DFT results

- sodium–lutetium neutral-atom pair in isolation, best candidate found for the electronic ground state: scalar-relativistic r2SCAN highest occupied molecular orbital (HOMO) energy at r = 1.2 Å -2.41 eV, highest occupied molecular orbital (HOMO) energy at r = 1.3 Å -2.27 eV, highest occupied molecular orbital (HOMO) energy at r = 1.4 Å -2.49 eV, highest occupied molecular orbital (HOMO) energy at r = 1.5 Å -2.66 eV, highest occupied molecular orbital (HOMO) energy at r = 1.6 Å -2.75 eV, highest occupied molecular orbital (HOMO) energy at r = 1.8 Å -2.87 eV
- bare TiN(100), reaction MoO2Cl2 → MoO2Cl* + Cl* at a full inhibitor layer of ethanethiol (bound by EtSH → C2H5S* + ½ H2; 5.0 per nm²), 1.78 nm² cell, gas at 10 Pa: transition-state theory on r2SCAN+rVV10 (remark: not checked against measurements; from a constrained structure, not a true saddle; other bonds change too; the product can fall back, so it assumes a further step that takes 1 s; with estimated vibrations) lg(r$_{net}$ / s⁻¹) per site, competing pathways excluded, T = 250 °C 4.1, lg(r$_{net}$ / s⁻¹) per site, competing pathways excluded, T = 400 °C 0.7, lg(r$_{net}$ / s⁻¹) per site, competing pathways excluded, T = 550 °C -2.0
- hydroxyl-covered (0001) face of alpha-Al$_2$O$_3$ bearing 15.3 bridged OH groups per square nanometre, C atom (in a molecule with no bond to the surface; bonded to 2 C and N) of intact adsorbed aniline, adsorption density 0.73 nm⁻²: PBEsol ΔSCF on r2SCAN+rVV10 geometries (remark: not checked against measurements) C 1s binding energy shift vs. C bound to N and 2 C in gaseous aniline -0.63 eV
- otherwise clean Ge(001)-2×1, strained by −3.0% in its plane, reaction Cl* + H* → HCl(g) (recombinative desorption) at the two atoms of one dimer (Ge-Cl and Ge-H), 2.41 nm² cell: r2SCAN+rVV10 ZPE correction to the barrier -0.08 eV, difference in zero-point energy between the separated products and the reactant state (products minus reactant) -0.06 eV
- rutile-structured TiO$_2$ with 2 aluminum substituted for titanium and 1 missing oxygen atom per 16 formula units, lowest arrangement found, (110) film strained 50% of the way to the lattice of MoO2, space group Cm: DD-PBE0 on r2SCAN+rVV10 geometries (remark: not checked against measurements; the rutile cell can't hold a distortion that may lower it; for one orientation of the dopants) computed VBM–CBM gap 3.4 eV
- otherwise hydrogen-terminated Si(001) 2x1 surface, reaction Si2H6(g) → SiH3* + SiH3* (dissociative adsorption; SiH3 goes to the As atom and SiH3 to the Si atom) at the two atoms of one dimer (bare Si and bare As), surface cell area 2.36 nm²: transition-state theory on HSE06-D3(BJ)//r2SCAN+rVV10 with a CCSD(T) cluster correction (remark: r2SCAN+rVV10 missed its lab check on barriers) log10 k$_{ads}$→TS (k in s⁻¹) at 800 °C 9.7, log10 k$_{ads}$→TS (k in s⁻¹) at 1000 °C 10.1
- Rh self-diffusion in bulk fcc Rh: r²SCAN (remark: this method missed its lab check) overall diffusion activation energy (migration plus any defect formation) 3.70 eV
- amorphous mixed oxide of indium, gallium and zinc in the atomic proportions 2:2:1, Ga atom (bonded to 5 O; 3.86 Å from the defect) at interstitial H (charge +1; as a hydroxyl; nearest metals Ga at 2.5 Å, In at 2.7 Å, Ga at 2.8 Å, Zn at 2.8 Å and In at 2.9 Å): LAK on r2SCAN geometries (remark: such values missed their lab check; a learned potential made the glass) ⁷¹Ga NMR quadrupolar coupling parameter C_Q -4.0 MHz
- a-HfO$_2$ slab with 6.7 surface OH per nm², reaction Ru(tmm)(CO)3 → Ru(tmm)(CO)2* + CO (Ru(tmm)(CO)3 = tricarbonyl(trimethylenemethane)ruthenium) at a full inhibitor layer of acetylacetone (enol) (bound by Hacac + OH* → C5H7O2* + H2O; 3.3 per nm²), less one molecule per cell,, 1.19 nm² surface unit cell: ωB97M-V//r2SCAN+rVV10 (remark: not checked against measurements; from a constrained structure, not a true saddle; one patch of a glass that a learned potential made) transition-state level, with the zero of energy at the separated reactants 1.75 eV, activation energy E$_a$ referenced to the adsorbed state 2.32 eV, E$_{TS}$(inhibited) − E$_{TS}$(uninhibited), each at its best site 1.04 eV
- Se diffusion along the Σ5(210)[001] STGB in fcc Ag: r²SCAN (remark: this method missed its lab check) substitutional selenium energy relative to the most stable selenium state there 0.00 eV, interstitial or interstitialcy Se defect energy, with the most stable Se state there as zero 0.29 eV
- an isolated pair of neutral Si and Co atoms, lowest electronic state found, relative to the separate atoms: scalar-relativistic Hartree-Fock (remark: not checked against measurements) energy relative to the separated atoms at R = 0.2 Å 7241.5 eV, energy relative to the separated atoms at R = 0.25 Å 4618.3 eV, energy relative to the separated atoms at R = 0.3 Å 3015.8 eV, energy relative to the separated atoms at R = 0.35 Å 2039.1 eV, energy relative to the separated atoms at R = 0.4 Å 1429.5 eV, energy relative to the separated atoms at R = 0.45 Å 1028.3 eV
- bare Si(100) slab with p(2×2) dimer buckling, surface Si atom (bonded to 3 Si, and to C of the adsorbate; 0.4 Å below the adsorbate-free surface's top heavy atom; one of 4 alike) beside intact adsorbed hexafluorobutadiene, adsorption density 0.85 nm⁻²: PBEsol ΔSCF on r2SCAN+rVV10 geometries (remark: its lab check passed, but had no case like this) Si 2p3/2 core ionization energy (relative to the vacuum level of the surface with no adsorbate, calibrated using one experimental peak) 104.34 eV, Si 2p3/2 chemical shift referenced to the substrate's own Si 2p3/2 line 0.00 eV
- amorphous In-Ga-Zn oxide (In:Ga:Zn = 2:1:1), O atom (bonded to 3 In at 2.07 to 2.19 Å), defect-free, quenched sample 4: LAK on r2SCAN geometries (remark: such values missed their lab check; a learned potential made the glass) ¹⁷O QCC (C_Q) 3.62 MHz
- InGaZnO$_4$ in the amorphous phase, In atom (bonded to 6 O; 3.92 Å from the defect) at an O vacancy holding one H (charge +1; as H on metal; the missing O was bonded to 1 In, 1 Ga and 1 Zn; nearest metals Ga at 1.7 Å, Zn at 2.1 Å, In at 2.3 Å, Zn at 2.8 Å and Zn at 3.0 Å): r²SCAN (remark: such values missed their lab check, which had only other elements; a learned potential made the glass) C_Q(¹¹⁵In) -198 MHz, quadrupole asymmetry parameter η 0.59
- aqueous I⁻, singlet: B3LYP-D4/C-PCM with 12 explicit outer waters mean H-bond count with outer waters (solute as donor) 0.0, average number of HBs accepted from the outer solvating waters 4.3
- dissociation of adsorbed HCOO into adsorbed CO$_2$ and H on Ir(111): RPBE//rev-vdW-DF2 (remark: not checked against measurements) ΔE of reaction with adsorbates at infinite separation -0.28 eV